Calculated properties

Y3PtGa3Si2 (P-62m) was studied in r²SCAN, where its interband part of Im ε(ω) at a photon energy of 3 eV equals 20 and its interband part of Im ε(ω) at a photon energy of 5 eV equals 9.6. Ni5RhZn6 (Cmmm) was studied in r²SCAN, where its interband part of Im ε(ω) at a photon energy of 3 eV equals 7.1 and its interband part of Im ε(ω) at a photon energy of 5 eV equals 8.7. SmPdCd (P-62m) was studied in r²SCAN, where its interband part of Im ε(ω) at a photon energy of 0.5 eV equals 98, its interband part of Im ε(ω) at a photon energy of 0.75 eV equals 57, its interband part of Im ε(ω) at a photon energy of 1 eV equals 33, its interband part of Im ε(ω) at a photon energy of 1.25 eV equals 22, its interband part of Im ε(ω) at a photon energy of 1.5 eV equals 16 and its interband part of Im ε(ω) at a photon energy of 2 eV equals 13. Within r²SCAN, Nb3InC (Cmcm) is found to have an interband part of Im ε(ω) at a photon energy of 0.5 eV of 50, an interband part of Im ε(ω) at a photon energy of 0.75 eV of 44, an interband part of Im ε(ω) at a photon energy of 1 eV of 36, an interband part of Im ε(ω) at a photon energy of 1.25 eV of 29, an interband part of Im ε(ω) at a photon energy of 1.5 eV of 25 and an interband part of Im ε(ω) at a photon energy of 2 eV of 20.